Simulation summary

According to r2SCAN meta-GGA, C_i near SiO2 on polar-face 4H-SiC (model 3) (3.6 Å into the 4H-SiC from interface 2, the C face, (000-1), of 4H-SiC against SiO2, bonded to 1 C + 3 Si at charge +2, bonded to 1 C + 3 Si at charge -2) (remark: one site in one model; the same calculation in HSE06 missed its lab check) has a U_eff (q = +1) of 0.74 eV.
At the HISS level, an O vacancy near the interface of orthorhombic HfO2(100) on amorphous SiO2 (4.5 Å into the orthorhombic HfO2 from interface 1, at a site bonded to 3 Hf) (remark: one site in one model; a nearby site is lower; a lower state of another sort isn't counted; the same calculation in HSE06 missed its lab check) shows a U_eff (q = +1) of 0.27 eV.
At the HISS level, In on As's site near the interface of HfO2 on In-terminated InAs(001) (1.1 Å into the InAs from interface 2, the lower cation-terminated (001) face of InAs against HfO2, at a site bonded to 4 In) (remark: one site in one model; includes a wider rearrangement of the stack; not converged with the cell's size; its depth differs with its charge; the same calculation in HSE06 missed its lab check) shows a U_eff (q = +2) of 0.44 eV and a U_eff (q = +1) of -0.16 eV.
According to HISS, a Ga-site vacancy close to the Al2O3/In0.5Ga0.5As(110) interface (9.1 Å into the In0.5Ga0.5As from interface 2, the lower (110) face of In0.5Ga0.5As against Al2O3, at a site bonded to 4 As) (remark: one site in one model; the same calculation in HSE06 missed its lab check) has a U_eff (q = -2) of 0.25 eV.
At the HISS level, O_i defect in amorphous In-Ga-Zn oxide, cation ratio In:Ga:Zn = 5:1:3 (at a site where it rests at charge 0 as a peroxide ion, with O bonded to Zn at 2.03 Å, In at 2.18 Å, In at 2.65 Å, and O bonded to In at 2.10 Å, In at 2.16 Å) (remark: a learned potential made the glass; not checked against measurements, and a related check on crystals missed; a single hole may be bound too weakly; one site in one model) shows a U_eff of -0.44 eV.
At the TASK level, vacant N site near the boundary between Si3N4 and GaN(1-100) (1.6 Å into the GaN from interface 2, at a site bonded to 4 Ga) (remark: one site in one model; not converged with the cell's size; the same calculation in HSE06 missed its lab check) shows a U_eff (q = +2) of -0.25 eV.
According to r2SCAN meta-GGA, W-on-Ga substitutional defect near the amorphous Al2O3/amorphous InGa3Zn2O8 heterointerface (0.6 Å into the amorphous InGa3Zn2O8 from interface 1, at a site bonded to 4 O) (remark: one site in one model; includes a wider rearrangement of the stack; a lower state of another sort isn't counted; not converged with the cell's size) has a U_eff (q = +2) of -0.50 eV.
At the r2SCAN meta-GGA level, a Si monovacancy near the interface between Si2N2O and Si(001) (3.5 Å into the Si from interface 1, at a site bonded to 4 Si) (remark: one site in one model; a nearby site is lower; a lower state of another sort isn't counted; a broken-symmetry spin state; the same calculation in HSE06 missed its lab check) shows a U_eff (q = +1) of 0.21 eV, a U_eff (q = 0) of 0.65 eV, a U_eff (q = -1) of 0.33 eV and a U_eff (q = -2) of 0.28 eV.
According to TASK, vacant O site near the boundary between HfO2 and GaAs(110) (3.2 Å into the amorphous HfO2 from interface 1, the upper (110) face of GaAs against HfO2, at a site bonded to 4 Hf) (remark: one site in one model; a lower structure may be missing; the same calculation in HSE06 missed its lab check) has a U_eff (q = +1) of 0.05 eV.
At the r2SCAN meta-GGA level, oxygen vacancy near the HfO2/Ge(001) interface (0.2 Å into the amorphous HfO2 from interface 2, the lower (001) face of Ge against HfO2, at a site bonded to 2 Ge + 1 Hf) (remark: one site in one model; includes a wider rearrangement of the stack; the carrier is trapped on other atoms nearby; the same calculation in HSE06 missed its lab check) shows a U_eff (q = 0) of 2.00 eV.
At the HISS level, the N-for-O substitution in amorphous In-Zn oxide with 5 In to every 1 Zn (at an O site originally bonded to In at 2.04 Å, In at 2.07 Å, In at 2.11 Å) (remark: a learned potential made the glass; not checked against measurements, and a related check on crystals missed; a single hole may be bound too weakly; one site in one model; includes a lasting rearrangement of the glass) shows a U_eff of 0.56 eV.
According to TASK, near-interface oxygen vacancy in a-Y2O3/a-SiO2 (1.3 Å into the amorphous Y2O3 from interface 1, at a site bonded to 4 Y) (remark: one site in one model; not converged with the cell's size; a lower structure may be missing; the same calculation in HSE06 missed its lab check) has a U_eff (q = +1) of 0.56 eV.
According to r2SCAN meta-GGA, O_i near the Al2SiO5/GaN(0001) interface (1.3 Å into the GaN from interface 2, the N face, (000-1), of GaN against Al2SiO5, bonded to 4 Ga at charge +2, bonded to 3 Ga at charge -2) (remark: one site in one model; includes a wider rearrangement of the stack; the defect moves or rebonds away from this site; its depth differs with its charge; the same calculation in HSE06 missed its lab check) has a U_eff (q = +1) of -0.48 eV.
According to HISS, a Ga vacancy near the interface of SiO2 on polar Al0.25Ga0.75N (3.2 Å into the Al0.25Ga0.75N from interface 1, the metal face, (0001), of Al0.25Ga0.75N against SiO2, at a site bonded to 4 N) (remark: one site in one model; a broken-symmetry spin state; the same calculation in HSE06 missed its lab check) has a U_eff (q = 0) of 0.58 eV.
According to HSE06 hybrid DFT, the N-for-O substitution in amorphous Ga-Zn oxide with 1 Ga to every 2 Zn (mean over 3 sites with 4 Zn around the replaced O) (remark: a learned potential made the glass; not checked against measurements, and a related check on crystals missed; a single hole may be bound too weakly) has a U_eff of 0.67 eV.
At the TASK level, a single aluminum vacancy near the interface of fully strained Al0.5Ga0.5N on (0001)-oriented GaN (6.0 Å into the Al0.5Ga0.5N from interface 2, the N face, (000-1), of GaN against Al0.5Ga0.5N, at a site bonded to 4 N) (remark: one site in one model; the defect moves or rebonds away from this site; not converged with the cell's size; the same calculation in HSE06 missed its lab check) shows a U_eff (q = +3) of 1.08 eV.
According to HISS, Zn-on-Al substitutional defect near the amorphous Al2O3/amorphous InGaZnO4 heterointerface (0.9 Å into the amorphous Al2O3 from interface 1, at a site bonded to 4 O) (remark: one site in one model; includes a wider rearrangement of the stack; involves a charge at which the stack's own anions bond to each other; not converged with the cell's size; the same calculation in HSE06 missed its lab check) has a U_eff (q = 0) of -0.77 eV.
According to HISS, a Si monovacancy near the interface between Si3N4 and Si(111) (3.7 Å into the Si from interface 1, at a site bonded to 4 Si) (remark: one site in one model; the defect moves or rebonds away from this site; the same calculation in HSE06 missed its lab check) has a U_eff (q = +1) of -0.85 eV, a U_eff (q = 0) of 1.66 eV and a U_eff (q = -1) of 0.65 eV.
According to HISS, interstitial C near the interface of Al2O3 on 4H-SiC(0001) (4.4 Å into the amorphous Al2O3 from interface 2, the C face, (000-1), of 4H-SiC against Al2O3, bonded to 1 Al + 2 O at charge +2, bonded to 3 Al + 1 O at charge -2) (remark: one site in one model; includes a wider rearrangement of the stack; the defect moves or rebonds away from this site; the same calculation in HSE06 missed its lab check) has a U_eff (q = -1) of 0.69 eV.
At the HSE06 hybrid DFT level, O_i near the Al2O3/Al0.25Ga0.75N(0001) interface (0.5 Å into the Al0.25Ga0.75N from interface 1, the Ga face, (0001), of Al0.25Ga0.75N against Al2O3, bonded to 1 Al + 3 Ga at charge +2, bonded to 1 Al + 2 Ga at charge -2) (remark: one site in one model; includes a wider rearrangement of the stack; the defect moves or rebonds away from this site; this method missed its lab check) shows a U_eff (q = +1) of 0.41 eV.
At the TASK level, interstitial oxygen near the SiO2-on-Si0.75Ge0.25(110) interface, Si0.75Ge0.25 strained to Si (1.8 Å into the Si0.75Ge0.25 from interface 1, bonded to 2 Si at charge 0, bonded to 2 Si at charge -2) (remark: one site in one model; the same calculation in HSE06 missed its lab check) shows a U_eff (q = -1) of -1.29 eV.
At the HISS level, a single As vacancy near where Al2O3 meets the In-terminated (001) face of InAs (2.0 Å into the InAs from interface 1, the upper cation-terminated (001) face of InAs against Al2O3, at a site bonded to 4 In) (remark: one site in one model; includes a wider rearrangement of the stack; the defect moves or rebonds away from this site; not converged with the cell's size; the same calculation in HSE06 missed its lab check) shows a U_eff (q = -2) of -0.58 eV.
According to r2SCAN meta-GGA, interstitial hydrogen near the interface between Al2O3 and Si(001) (7.9 Å into the Si from interface 2, the lower (001) face of Si against Al2O3, bonded to 2 Si at charge +1, bonded to 1 Si at charge -1) (remark: one site in one model; its depth differs with its charge; the same calculation in HSE06 missed its lab check) has a U_eff (q = 0) of -0.03 eV.
According to HISS, interstitial H near the interface of Al2O3 on As-terminated GaAs(001) (1.0 Å into the GaAs from interface 2, the lower As-terminated (001) face of GaAs against Al2O3, bonded to 1 As at charge +1, bonded to 1 As at charge -1) (remark: one site in one model; the same calculation in HSE06 missed its lab check) has a U_eff (q = 0) of -0.48 eV.